Q: What does HSE06 hybrid DFT give for an O vacancy with added 2 H near the interface of Hf0.5Zr0.5O2/SiO2 on Si(001) (depth 0.1 Å in the amorphous Hf0.5Zr0.5O2, from interface 2 (the first interface between SiO2 and Hf0.5Zr0.5O2)) (remark: one site in one model; one charge is only metastable; includes a wider rearrangement of the stack; its depth differs with its charge; this method missed its lab check)?
A: The transition level above valence band of Si (+2/+1) is 1.84 eV and the transition level above valence band of Si (+1/0) is -1.38 eV.

Task: estimate the TASK result for N_i near the SiO2/Si(001) interface in model 2 (1.3 Å into Si from interface 1, 3 Si bonds at q = +1, 3 Si bonds at q = -1) (remark: one site in one model; includes a wider rearrangement of the stack; the defect moves or rebonds away from this site; the same calculation in HSE06 missed its lab check).
Answer: transition level above valence band of Si (+1/-1) 0.53 eV

Task: estimate the HSE06 hybrid DFT result for interstitial O near the interfaces of the Si(110)/SiO2/HfO2 stack (within the amorphous SiO2 layer, 1.1 Å from its boundary with the upper (110) face of Si (interface 1), q = 0: bound to 2 Si, q = -2: bound to 2 Si) (remark: one site in one model; one charge is only metastable; its rebonding leaves an atom further out short of a bond; the defect moves or rebonds away from this site; this method missed its lab check).
Answer: transition level above valence band of Si (0/-2) 2.64 eV, transition level below conduction band of Si (0/-2) -1.52 eV, transition level above valence band of amorphous SiO2 (0/-2) 6.22 eV, transition level below conduction band of amorphous SiO2 (0/-2) 1.25 eV, transition level above valence band of amorphous HfO2 (0/-2) 5.50 eV and transition level below conduction band of amorphous HfO2 (0/-2) 0.06 eV

Task: estimate the r2SCAN meta-GGA result for an O vacancy near the interface of Si4O5N2 on Si(001) (0.6 Å into the amorphous Si4O5N2 from interface 1) (remark: one site in one model; one charge is only metastable; the same calculation in HSE06 missed its lab check).
Answer: transition level above valence band of Si (+2/+1) -0.43 eV, transition level above valence band of Si (+2/0) -0.63 eV, transition level above valence band of Si (+1/0) -0.83 eV, transition level above valence band of Si (0/-1) 1.30 eV and transition level above valence band of Si (-1/-2) 1.60 eV

Q: What does r2SCAN meta-GGA give for an N vacancy decorated with 2 H atoms in the interfacial region of Si3N4 on Si(001) (a-Si3N4 side of interface 1, d = 2.1 Å) (remark: one site in one model; one charge is only metastable; the passivant doesn't stay bonded at the defect; the defect moves or rebonds away from this site; the same calculation in HSE06 missed its lab check)?
A: The transition level above valence band of Si (+3/+2) is 1.03 eV.